formula & space group & system & functional & result & lab value \\
\hline
MgNb$_2$O$_6$ & C2/m & - & r2SCAN & density 4.56 g/cm³; energy above competing phases 73 meV/atom; cohesive energy 6.43 eV/atom & MgNb2O6 (magnocolumbite, Pbcn): density 4.99 g/cm³ \\
K$_2$ZnSnTe$_4$ & I$\bar{4}$2m & - & r²SCAN+rVV10 & density 4.93 g/cm³; energy above competing phases -8 meV/atom; cohesive energy 2.90 eV/atom & - \\
AgZnInTe$_3$ & Cm & - & r2SCAN & density 5.77 g/cm³; energy above competing phases 14 meV/atom; cohesive energy 2.68 eV/atom & - \\
Mg2VO3 & Immm & - & r²SCAN+U & density 4.27 g/cm³; energy above competing phases 5 meV/atom & - \\
Bi$_7$ScSb$_8$O$_{32}$ & C2 & - & r2SCAN & density 7.85 g/cm³; energy above competing phases 24 meV/atom; cohesive energy 4.32 eV/atom & - \\
Li18Ta17TcO36 & P3m1 & - & r2SCAN & density 9.40 g/cm³; energy above competing phases 61 meV/atom; cohesive energy 6.31 eV/atom & - \\
Heusler Rh2CuSn & Fm-3m & - & r2SCAN & density 11.05 g/cm³; energy above competing phases -87 meV/atom; cohesive energy 4.85 eV/atom; states at Fermi level 0.39 per eV per atom & - \\
Sr$_3$Si$_2$As$_4$ & C2/c & - & r²SCAN+rVV10 & density 4.27 g/cm³; energy above competing phases -55 meV/atom; cohesive energy 4.09 eV/atom & - \\
Zr$_3$Ni$_6$Al$_2$ & Im$\bar{3}$m & - & r2SCAN & density 7.25 g/cm³; energy above competing phases 14 meV/atom; cohesive energy 5.32 eV/atom; states at Fermi level 0.76 per eV per atom & - \\
kyawthuite (BiSbO$_4$) & C2/c & - & r²SCAN+rVV10 & density 8.45 g/cm³; energy above competing phases -79 meV/atom; cohesive energy 4.34 eV/atom & - \\
Cd2AsBr & I-42d & - & r²SCAN+rVV10 & density 5.15 g/cm³; energy above competing phases 47 meV/atom; cohesive energy 2.23 eV/atom & - \\
Ru2Be2Al & I4/mmm & - & r2SCAN & density 7.25 g/cm³; energy above competing phases 260 meV/atom; cohesive energy 5.11 eV/atom; states at Fermi level 0.70 per eV per atom & - \\
ThGeO4 & I41/amd & - & r2SCAN & density 7.07 g/cm³; energy above competing phases -4 meV/atom; cohesive energy 6.51 eV/atom & density 7.16 g/cm³ (zircon (β), X-ray density) \\
Y$_4$PtSe$_3$ & Cmcm & - & optB86b-vdW & density 7.02 g/cm³; energy above competing phases 5 meV/atom; states at Fermi level 0.64 per eV per atom & - \\
BaY2NiO5 & Immm & - & r2SCAN & density 6.15 g/cm³; energy above competing phases 12 meV/atom; cohesive energy 6.29 eV/atom & - \\
InSiS$_3$ & P$\bar{3}$1m & - & r2SCAN & density 3.45 g/cm³; energy above competing phases 14 meV/atom; cohesive energy 3.91 eV/atom & - \\
La2PdAl4Ge2 & I4/mmm & - & r2SCAN & density 5.59 g/cm³; energy above competing phases 36 meV/atom; cohesive energy 4.52 eV/atom; states at Fermi level 0.46 per eV per atom & - \\
Sc30NS42 & Pm & no spin & r2SCAN & density 3.20 g/cm³; cohesive energy 5.52 eV/atom; states at Fermi level 0.131 per eV per atom & - \\
TaVGeC & P6$_3$mc & - & r2SCAN & density 10.12 g/cm³; energy above competing phases 22 meV/atom; cohesive energy 6.55 eV/atom; states at Fermi level 0.38 per eV per atom & - \\
AgGa$_2$AsSe$_2$ & I$\bar{4}$m2 & - & r²SCAN+rVV10 & density 5.56 g/cm³; energy above competing phases 24 meV/atom; cohesive energy 3.40 eV/atom & - \\
TiV2O4 & Cmmm & - & r²SCAN+U & density 4.59 g/cm³; energy above competing phases 56 meV/atom & - \\
Ba3Pt4Bi4 & C2/m & - & r2SCAN & density 10.39 g/cm³; energy above competing phases 24 meV/atom; cohesive energy 4.23 eV/atom; states at Fermi level 0.50 per eV per atom & - \\
In$_{10}$Sn$_6$S$_{21}$ & P1 & - & r2SCAN & density 4.91 g/cm³; energy above competing phases 21 meV/atom; cohesive energy 3.51 eV/atom & In10Sn6S21 (phase not stated): density 5.12 g/cm³ (single crystal, experimental density) \\
Ca2TaMoO6 & P21/m & - & r²SCAN+U+rVV10 & density 6.19 g/cm³; energy above competing phases -14 meV/atom & - \\
La3Te4 & I-43d & - & PBEsol & density 7.13 g/cm³; energy above competing phases -17 meV/atom; states at Fermi level 0.89 per eV per atom & - \\
HfTaRe & P4/nmm & - & r2SCAN & density 16.80 g/cm³; energy above competing phases 79 meV/atom; cohesive energy 7.60 eV/atom; states at Fermi level 0.33 per eV per atom & - \\
KAg$_2$SbS$_4$ & I$\bar{4}$2m & - & r²SCAN+rVV10 & density 4.26 g/cm³; energy above competing phases 10 meV/atom; cohesive energy 3.26 eV/atom & - \\
InGeSe & R$\bar{3}$m & - & r2SCAN & density 5.23 g/cm³; energy above competing phases 4 meV/atom; cohesive energy 3.38 eV/atom & - \\
tetragonal CaTiO3 & I4/mcm & - & r²SCAN+rVV10 & density 4.07 g/cm³; energy above competing phases 19 meV/atom; cohesive energy 6.63 eV/atom & CaTiO3 (perovskite, Pnma): density 3.98 g/cm³ \\
BaMg$_3$Pb$_9$ & C2/m & - & r2SCAN & density 8.76 g/cm³; energy above competing phases 42 meV/atom; cohesive energy 2.68 eV/atom; states at Fermi level 0.36 per eV per atom & - \\
SiN$_2$ & Pa$\bar{3}$ & - & r2SCAN & density 4.26 g/cm³; energy above competing phases 378 meV/atom; cohesive energy 5.36 eV/atom & - \\
SrLu$_2$S$_4$ & Pnma & - & r2SCAN & density 5.65 g/cm³; energy above competing phases 18 meV/atom; cohesive energy 5.56 eV/atom & density 5.84 g/cm³ (CaFe2O4 type, X-ray density) \\